{"formula": "Tl2Ag7Zn16Al7Te32", "sg": "Cm, #8", "xc": "HSEsol", "theoretical bandgap [eV]": 1.48}
{"formula": "Sr2Ni2GeP(100) slab", "sg": "Cmc21, #36", "xc": "DFT (r2SCAN)", "work function [eV]": 1.40}